Compound  Case  Theory  Remark  Electric quadrupole interaction constant C_Q(⁶⁷Zn) [MHz]
a-InGaZnO₄  Zn atom (bonded to 4 O; 3.96 Å from the defect) at an O vacancy holding one H (charge +1; as H on metal; the missing O was bonded to 1 In, 1 Ga and 1 Zn; nearest metals Ga at 2.0 Å, Zn at 2.0 Å, In at 2.5 Å, Zn at 3.2 Å and In at 3.4 Å)  HSE06 on r2SCAN geometries  such values missed their lab check; a learned potential made the glass; the sign means little, as η is near 1  -21.4